## oxygen on a monolayer of Al on Ir(111) at +0.8% strain
r2SCAN (VASP) results
O chemisorption energy at 1/4 ML: -5.03 eV
energy of adsorption of additional oxygen from 1/4 up to 1/2 monolayer coverage: -5.08 eV
O adsorption energy (θ = 1/2 → 1 ML): -5.34 eV
work function change at 1/4 ML: 0.12 eV
frequency of the oxygen vibration normal to the surface at 1/4 ML coverage: 491 1/cm